Calculations on the band of the skeletal bend at N bonded to two C, Hf and Mg (mixed with the Hf-N stretch of N bonded to two C, Hf and Mg; one mode per cell) at the reacting site after the step Mg-O-H* + Hf(NMe2)4 → Mg-O-Hf(NMe2)3* + HNMe2 (earlier: MgCp2 binds at O-H and loses Cp as CpH, then H2O replaces the grafted group's Cp with OH, releasing CpH) on α-cristobalite SiO2(101) with 4.9 single silanols per nm² (1.6 nm² cell) with DFT-PBEsol (remark: not checked against measurements; the product may have lower forms; rough, from few k-points) yield an infrared intensity (per cell, summed over both in-plane directions) of 3.0 km/mol. With rev-vdW-DF2, we obtain for the band of the wag of NH2 bonded to Al (mixed with the rock of NH2 bonded to Al; the 2nd highest in wavenumber of 4 such; 2 modes per cell) on AlN(0001) with 0.75 ML NH2 and 0.25 ML NH3 on the top-layer Al atoms (1.0 nm² surface cell) (remark: not checked against measurements; the slab has an unscreened polarization field) an infrared intensity (per cell, field normal to the surface) of 0.0 km/mol. Calculations on the band of the symmetric Ge-B stretch of BH2 bonded to two Ge (one mode per cell) at the reacting site after the step B2H6(g) → BH3* + BH3(g) (at the two atoms of one dimer (bare Ge and bare Ge)) on otherwise H-covered Ge(001)-2×1 (2.6 nm² cell) with rev-vdW-DF2 (remark: not checked against measurements; the product may have lower forms) yield an infrared intensity (per cell, field normal to the surface) of 0.7 km/mol. Calculations on the band of the scissor of PH2 bonded to Ge (one mode per cell) at the reacting site after the step PH3(g) → PH2* + H* (at two bonded surface atoms (bare Ge and bare Ge)) on H-terminated Si(110) (apart from the reaction site) (1.3 nm² surface cell) with r2SCAN+rVV10 (remark: not checked against measurements; the product may have lower forms) yield an infrared intensity (per cell, field normal to the surface) of 0.2 km/mol. Calculations on the band of the wag of NH2 bonded to Hf and Si (the 3rd highest in wavenumber of 3 such; one mode per cell) at the reacting site after the step N-HfCl3* + N2H4 → N-HfCl2(NHNH2)* + HCl (earlier: HfCl4 binds at N-H and loses Cl as HCl) on (0001) surface of β-Si3N4 bearing 6.0 NH2 and 6.0 NH per square nanometer (1.5 nm² surface cell) with r2SCAN+rVV10 (remark: not checked against measurements; the product may have lower forms; less sure, as it couples to atoms that were held) yield an infrared intensity (per cell, field normal to the surface) of 4.5 km/mol. Calculations on the band of the bend of CH bonded to two C (the 3rd highest in wavenumber of 8 such; 2 modes per cell) at the reacting site after the step aniline → NHPh* + H* (aniline dissociates at a bond to H) on adsorbate-free Cu(111) (0.9 nm² surface cell) with rev-vdW-DF2 (remark: not checked against measurements; the product may have lower forms) yield an infrared intensity (per cell, field normal to the surface) of 0.8 km/mol. Calculations on the band of the in-plane vibration of H bonded to three Mo (mixed with the up-and-down vibration of H bonded to three Mo; 2 modes per cell) at the reacting site after the step SiH4 → SiH3* + H* on adsorbate-free Mo(110) (1.1 nm² surface cell) with DFT-PBEsol (remark: not checked against measurements; the product may have lower forms) yield an infrared intensity (per cell, field normal to the surface) of 0.1 km/mol. With DFT-PBEsol, we obtain for the band of the umbrella of CH3 bonded to Si (2 modes per cell) at the reacting site after the step O-H* + O-SiMe2(NMe2)* → (O)2SiMe2* + HNMe2 (earlier: SiMe2(NMe2)2 binds at O-H and loses NMe2 as HNMe2) on amorphous InGaZnO4 with 6.9 OH/nm² (1.2 nm² surface cell) (remark: not checked against measurements; one small patch, and a learned potential made the glass; the product may have lower forms; rough, from few k-points) an infrared intensity (per cell, summed over both in-plane directions) of 110 km/mol. Calculations on the band of the torsion of OH bonded to Hf (one mode per cell) at the reacting site before the step O-H* + MoO2Cl2 → O-MoO2Cl* + HCl on amorphous HfO2 with 6.7 OH/nm² (1.2 nm² surface cell) with DFT-PBEsol (remark: not checked against measurements; one small patch, and a learned potential made the glass) yield an infrared intensity (per cell, field normal to the surface) of 24 km/mol. Calculations on the band of the C-H stretch of CH bonded to two C and W (mixed with the C-H stretch of CH bonded to two C and two W; the 3rd highest in wavenumber of 3 such; one mode per cell) at the reacting site after the step aniline → NHPh* + H* (aniline dissociates at a bond to H) on bare W(110) (1.1 nm² cell) with r2SCAN+rVV10 (remark: not checked against measurements; the product may have lower forms) yield an infrared intensity (per cell, field normal to the surface) of 0.1 km/mol. Calculations on the band of the C-H stretch of CH bonded to two C and Rh (the higher in wavenumber of 2 such; 4 modes per cell) at the reacting site after the step RuCp2 → Ru(C5H5)* + C5H5* on adsorbate-free Rh(111) (1.0 nm² surface cell) with r2SCAN+rVV10 (remark: not checked against measurements; the product may have lower forms) yield an infrared intensity (per cell, field normal to the surface) of 2.3 km/mol. Calculations on the band of the symmetric Ru-C stretch of CH3 bonded to three Ru (one mode per cell) at the reacting site before the step Me* + H* → CH4 (earlier: CH4 dissociates at a bond to H) on adsorbate-free Ru(0001) (1.0 nm² surface cell) with r2SCAN+rVV10 (remark: not checked against measurements) yield an infrared intensity (per cell, field normal to the surface) of 0.4 km/mol.